Crystal & Symmetry & Case & Functional & Remark & Result \\
\hline
IrBiS & P213 & - & PBE0-1/3 & - & calculated smallest direct gap 2.894 eV \\
monoclinic NiPdFe$_2$Mn$_2$ & P2/m & - & optPBE-vdW & - & density of states within about 0.2 eV of the Fermi level 0.997 states/eV per atom; spin polarisation near the Fermi level -23.71 %; largest spin moment on one atom 3.289 μB \\
CoIr3Sb4Te4 & R3 & -2.4% biaxial strain in the (0001) plane & SCAN+rVV10 & - & calculated band gap 0.44 eV \\
monoclinic LaK$_3$Br$_6$ & C2/m & - & DFT (PBEsol) & - & volume 38.8 Å³/atom \\
monoclinic V$_4$Se$_3$S$_5$ & Cm & - & rVV10 & - & volume 19.2 Å³/atom \\
rhombohedral CaB$_2$HfO$_6$ & R$\bar{3}$c & -2.4% equibiaxial strain in (0001) & DFT (PBEsol) & - & energy relative to the unstrained cell 10.31 meV/atom; mean in-plane stress, positive in tension -6.179 GPa \\
orthorhombic InAuMg$_2$ & Cmmm & - & PET-OMat-S (machine-learned potential) & - & volume 20.2 Å³/atom \\
monoclinic In$_2$ScYN$_4$ & C2/m & - & DFT (LDA) & doubtful & hole mass (harmonic mean over directions) 0.406 m_e \\
monoclinic SnCdCu$_2$Se$_3$Te & Cm & -1% equibiaxial strain in (010) & DFT (r2SCAN) & - & lowest optical phonon at the zone centre (negative if imaginary) 45.22 cm⁻¹ \\
LaNiAl4Ge2 & R-3m & -1% biaxial strain in the (0001) plane & MACE-MPA-0 (machine-learned potential) & - & volume 19.6 Å³/atom \\
monoclinic ZnCaTeO$_5$ & C2/c & - & hybrid DFT (HSE06) & - & lattice constant a 6.803 Å; lattice constant b 9.203 Å; lattice constant c 7.455 Å; density 4.949 g/cm³; mean distance to the nearest neighbour 1.968 Å; β of the conventional cell 115.8 ° \\
trigonal Cd$_4$Hg$_2$SeTe$_5$ & P3m1 & - & r²SCANh & - & calculated smallest direct gap 0.813 eV \\
orthorhombic Ru$_2$La$_2$SiGe & Imma & - & DFT (r2SCAN) & - & energy of formation -0.80 eV/atom \\
rhombohedral SnCu$_2$Cl$_6$ & R3 & -1.5% equibiaxial strain in (0001) & r²SCAN+D3(BJ)-ATM+SOC & - & volume 22.6 Å³/atom \\
SnTiS2Se2 & P3m1 & - & rVV10 & - & lowest optical phonon at the zone centre (negative if imaginary) 14.68 cm⁻¹ \\
rhombohedral Al$_4$CoIr$_2$ & R$\bar{3}$m & - & DFT (r2SCAN) & - & lattice constant a 4.161 Å; lattice constant c 19.98 Å; density 9.168 g/cm³; mean distance to the nearest neighbour 2.503 Å \\